When CaHF (space group F-43m) is calculated with GGA-PBEsol, the energy of formation is -2.3 eV per atom.
When rhombohedral Al2Cu4Ni (space group No. 160) ((0001) in-plane biaxial strain of +0.75%) is calculated with GGA-PBE, the volume is 13 Å³ per atom.